{"compound": "H/Si(100)-(2×1) at 1 ML coverage (one H on each dimerized Si)", "system": "band of the Si-H stretch of SiH bonded to Ru and three Si (one mode per cell) at the reacting site after the step Si-H* + RuCp2 → Si-Ru(C5H5)* + CpH, supercell cross-section 1.2 nm²", "method": "DFT-PBEsol", "remark": "the product may have lower forms", "harmonic vibrational wavenumber ν̃ [cm^-1]": 1957}